DFT results

Task: estimate the r²SCAN+rVV10 result for amorphous Ge16Sb9Se59Te16 (remark: a learned potential made the glass).
Answer: density (d) 4.666 g/cm3, Young's modulus E 16.1 GPa, ⟨CN⟩ 2.45, mean bond length 2.496 angstrom and ΔEf -0.112 eV atom⁻¹